Computed values

Crystal, Space group, Theory, Result
Sr5P8, C2/m, r2SCAN's bands fitted to HSE06's (with spin-orbit coupling), bandgap of the input band structure (HSE06 with SOC) 1.83 eV
VCe3O6, No. 14, r2SCAN+U, rigidity modulus 46 GPa; E-modulus 124 GPa